Calculated properties

Q: What does r2SCAN+rVV10 give for the (331) facet of disodium telluride (Na₂Te) in Fm3̄m, cubic (outermost layer Na, subsurface Te, from the bulk band edges)?
A: The E_vac − E_VBM is 4.80 eV.

Q: What does r2SCAN+rVV10 with HSE06 band edges give for a N_Se center in orthorhombic silicon(IV) selenide (remark: further charges may be stable)?
A: The no. of unpaired e⁻ (charge 0) is 1 and the no. of unpaired e⁻ (charge -1) is 0.00.

Q: What does r2SCAN+rVV10 with HSE06 band edges give for a Va_Ga center in gallium monosulfide (GaS) in R3̄m, rhombohedral (remark: further charges may be stable)?
A: The spectral width of the emission at room temperature (h⁺ capture, initial q = -3) is 0.37 eV.

Task: estimate the HSE06 hybrid DFT result for the (011) facet of tetrabromophosphonium tribromide (PBr₇) in Pnma, orthorhombic (outermost layer Br, subsurface 2 Br, from the bulk band edges).
Answer: E_vac − E_VBM 7.30 eV

Task: estimate the r2SCAN with HSE06 band edges result for Y on Zr's site in CaY2ZrO6 in R3 (in the growth that favours it most) (remark: further charges may be stable).
Answer: charge-state +1 formation energy (EF at the VB maximum) 2.12 eV, charge-state 0 formation energy (EF at the VB maximum) 1.64 eV and charge-state -1 formation energy (EF at the VB maximum) 2.83 eV

Task: estimate the r2SCAN meta-GGA result for ZnBa₂F₆ in I4/mmm, tetragonal.
Answer: average volume per atom 15.1 Å³/atom

In the lab, SnZrF6 (phase not stated) shows a density of 4.21 g/cm³ (298 K).
Q: What does r2SCAN+rVV10 give for SnZrF₆ in P2/c, monoclinic?
A: The E above hull is 0.0 meV/atom, the cohesive energy Ec is 5.32 eV/atom, the density is 5.01 g cm⁻³ and the spin-orbit-corrected formation energy per atom is -3.471 eV/atom.

Task: estimate the HSE06 hybrid DFT result for the (100) surface of MgZnSe2 in Pmn21 (ending in MgZnSe2 over MgZnSe2, from the bulk band edges).
Answer: E_vac − E_VBM 6.54 eV